Computed values

compound & symmetry & case & theory & remark & result & measured \\
\hline
Hf2ZrTiN4 & I4/mmm & - & PET-OMat-S (machine-learned potential) & - & elastic constant C44 107.9 GPa; Poisson's ratio from the Hill-averaged bulk and shear moduli 0.271; polycrystalline longitudinal sound velocity 6.553 km/s; vt (polycrystal) 3.674 km/s; Debye temperature derived from elastic moduli 541.8 K & - \\
anatase-type ZrO2 & I41/amd & - & PET-OMAD-S (machine-learned potential) & - & elastic constant C11 320.0 GPa; elastic constant C12 105.8 GPa; elastic constant C13 136.9 GPa; elastic constant C33 204.9 GPa; elastic constant C44 -1.58 GPa & - \\
Sr2ClF3 & Pn-3m & - & PET-OMAD-S (machine-learned potential) & - & highest phonon frequency at q = 0 for the cell used in the calculation 303.5 cm-1 & - \\
Be5Pd & F-43m & - & PBEsol & - & Poisson's ratio from the Hill-averaged bulk and shear moduli 0.151; polycrystalline longitudinal sound velocity 8.452 km/s; vt (polycrystal) 5.420 km/s; Debye temperature derived from elastic moduli 858.9 K & - \\
rock salt calcium monoselenide & - & pressurized to 6 GPa & PBE & - & V/N 23.9 Å³/atom & - \\
trigonal Pd₂AuSbSn & P3m1, #156 & - & r²SCAN & - & calculated band gap 0.00 eV & - \\
tetragonal CaRh₂Si₂ & I4/mmm, #139 & - & PBEsol & without LO-TO splitting & ω_max(Γ) 423 cm-1 & - \\
zinc-blende AlP & F-43m & -1.2% biaxial strain in the (001) plane & PBE+D3 & - & calculated band gap 1.58 eV & unstrained AlP (F-43m): band gap 2.42 eV (298 K) \\